Computed values

According to r²SCAN+rVV10, SmP₃O₉ (space group C222₁) has a volume of 13.0 Å3/atom.